Simulation summary

BaCuZn2F8 [P-1] / r2SCAN+U / magnetic moment on the copper atom 0.81 μ_B
RbCrMo2O8 [P-3] / r2SCAN+U / magnetic moment on the chromium atom 2.38 μ_B
Sr2Ni3IrGe4 [P-4m2] / r2SCAN / magnetic moment on the iridium atom 0.07 μ_B
Ba12SrAu5 [Immm] / r2SCAN / magnetic moment on the strontium atom -0.08 μ_B